Computed values

compound & space group & system & functional & result \\
\hline
monoclinic CoPdNi$_{2}$ & Cm & neutral Co on the Pd site (Co$_\text{Pd}$), 36-atom cell & r2SCAN+rVV10 & density of states within about 0.4 eV of the Fermi level 1.034 states/eV per atom; spin polarisation near the Fermi level -69.28 %; largest spin moment on one atom 2.138 μB \\
orthorhombic Sc$_{5}$Sb$_{4}$Se & Immm & neutral Sb on the Sc site (Sb$_\text{Sc}$) (site 2 of 3), 30-atom cell & hybrid DFT (HSE06) & density of states within about 0.4 eV of the Fermi level 0.219 states/eV per atom \\
fcc Fe & Fm-3m & Ge substituting for Fe, 1 in 27 & DFT (r2SCAN) & density of states within about 0.4 eV of the Fermi level 0.818 states/eV per atom; spin polarisation near the Fermi level -68.14 %; largest spin moment on one atom 2.904 μB \\
pyrite-type RuO$_{2}$ & - & substitutional Bi impurity at the Ru site (Bi$_\text{Ru}$), 1 in 8 & SOGGA & density of states within about 0.4 eV of the Fermi level 0.587 states/eV per atom \\